DFT results

Sc5SiTe5 [P-1, No. 2]; PBEsol; D(E) averaged from about 0.4 eV below to about 0.4 eV above E_F 0.297 states/eV per atom
Ti5Si [Cmmm, No. 65]; r2SCAN; lattice constant a 3.908 Å; b-axis lattice constant 12.98 Å; length of lattice vector c 3.814 Å; D_calc 4.591 g cm⁻³; mean distance to the closest neighbouring atom 2.732 Å; average distance d_avg from Si to the 12 nearest atoms 2.816 Å
Ga2AlP3 [Cc, No. 9]; GW (G₀W₀@PBEsol); calculated E_gap 2.1 eV
PdPt3Au2Zn2 [I4mm]; HSE06; calculated E_gap 0.0 eV
Mg5S4Te [I4/m]; PET-OMAD-S (machine-learned potential); mean atomic volume 19 Å³/atom
Ti4GeC2Bi [P-6m2, No. 187]; vdW-DF2 (remark: doubtful: it includes the strain energy of another functional's geometry); ΔH_f -0.5 eV/atom
Mg3Y3CuZnGa [P3, No. 143], neutral Y_i center, 27-atom simulation cell, with respect to the elemental phases; PET-OMAD-S (machine-learned potential); E_f 2.8 eV
Au2BrI [P4_2cm, No. 101], nanosheet, thickness of 2 layers; HISS; m_e* 0.95 m₀
CaBe2P2 [P-3m1], (11-20) surface, 9.3 Å film; mTASK; ionization potential 4.0 eV
PtS2Cl2 [C2/m], sheet, 1 layer; evGW0@r²SCAN; calculated E_gap 2.3 eV
TaSn3Se8 [P-3m1, No. 164]; HLE17; D(E) averaged from about 0.4 eV below to about 0.4 eV above E_F 0.234 states/eV per atom
Mg2ZnO3, slab model of the (001) surface, ≈13-Å-thick layer, film plane {100} in the underlying cubic frame, outermost Zn exchanged for Hg; BLYP (remark: doubtful); electron work function 2.3 eV
FeCo4Ni7 [P-1], (001) surface, 6.0 Å film; LDA; net magnetization 1.2 Bohr magnetons per atom
HfTa3C4 [I4/mmm, No. 139], neutral V_Hf center, 32-site supercell; PBEsol; D(E) averaged from about 0.4 eV below to about 0.4 eV above E_F 0.254 states/eV per atom
TiRu4NiAl2 [R-3m, No. 166], neutral V_Ru center (14-fold site), 32-atom simulation cell, with respect to the elemental phases; optB88-vdW (remark: doubtful: it includes the strain energy of another functional's geometry); E_f 1.6 eV
Ti3Au5 [P4/mmm, No. 123], (110) slab, slab thickness = 9.6 Å; PBEsol; net magnetization 0.2 Bohr magnetons per atom